[MS1] TaNbPtCo3 (space group #160) (remark: doubtful: it includes the strain energy of another functional's geometry): heat of formation = -0.27 eV/atom
[HSE06] RbKHgTe (space group F-43m): calculated direct band gap = 2.472 eV, harmonic average of the effective mass of holes over crystal directions = 0.627 m_0, Voigt–Reuss–Hill shear modulus = 8.42 GPa, polycrystalline Young's modulus (Hill) = 21.08 GPa, elastic stiffness c11 = 23.43 GPa, elastic stiffness c12 = 9.48 GPa
[PBEsol] InGa2Al3Sb6 (space group #146): V/N = 29.8 Å³/atom
[r2SCAN+SOC] W2GaC (space group #160): near-Fermi-level density of states (DOS, window half-width ≈ 0.2 eV) = 0.556 states/eV per atom, average v_F = 3.756 10⁵ m/s
[r2SCAN] MnFeCo3Ni2Pd (space group #2): magnetic moment = 1.74 μ_B/atom
[LAK] V5Ta (space group #189): near-Fermi-level density of states (DOS, window half-width ≈ 0.2 eV) = 1.530 states/eV per atom
[GLLB-SC] KRb5Ag2Br4 (space group #12), under uniaxial strain of -2.25% in the [100] direction: calculated direct band gap = 4.461 eV
[PBEsol] CoMn2TiO6 (space group R3): heat of formation = -1.91 eV/atom
[PBEsol+SOC] rhenium hexafluoride (space group #148): magnetic moment = 0.10 μ_B/atom
[vdW-DF] Li2SnBr6 (space group #162) (remark: doubtful): harmonic average of the effective mass of holes over crystal directions = 1.226 m_0
[r2SCAN] GaAl3As2P2 (space group #6), under uniaxial strain of -3% in the [010] direction: E(ε) − E(0) = 8.269 meV/atom, uniaxial tensile stress (negative in compression) = -4.147 GPa
[PBEsol] zircon lutetium orthovanadate, under uniaxial strain of +0.5% in the [110] direction: E(ε) − E(0) = 0.064 meV/atom, uniaxial tensile stress (negative in compression) = 0.366 GPa
[MEAM (force field)] MnNi2 (space group #63) (remark: not the ground state): B_0 = 177 GPa
[PBEsol] BaCaAg4Ge2S8 (space group #16) (remark: doubtful: the gap is so narrow that the bands may be inverted): electron effective mass m* = 0.25 m_0
[r2SCAN] ScPtAu2 (space group #123), in the ScPtPd2 lattice: near-Fermi-level density of states (DOS, window half-width ≈ 0.2 eV) = 0.753 states/eV per atom, average v_F = 3.195 10⁵ m/s
[MACE-MPA-0 (machine-learned potential)] CdMnS2 (space group #8), (100)-plane biaxial strain: -1%: E(ε) − E(0) = 1.167 meV/atom, mean in-plane stress σ_∥ (positive = tensile) = -0.768 GPa